Simulation summary

We ran rev-vdW-DF2 on 2H-TaSe2 [P63/mmc] (-1.6% uniaxial strain along [1-100]) (remark: without LO-TO splitting) and found that its highest Γ-point phonon frequency is 261 cm-1.
When CaGaAlTe4 [P4/nbm] is calculated with PET-OMat-S+D3(BJ) (machine-learned potential) (remark: without LO-TO splitting), the highest Γ-point phonon frequency is 326 cm-1.
When PtRu [P4/mmm] (+4.5% shear strain between [100] and [001]) is calculated with r²SCAN (remark: without LO-TO splitting), the highest Γ-point phonon frequency is 217 cm-1.
We ran PBEsol on CuAgBa2Te2F2 [P-4m2] (at 2 GPa) (remark: without LO-TO splitting) and found that its highest Γ-point phonon frequency is 251 cm-1.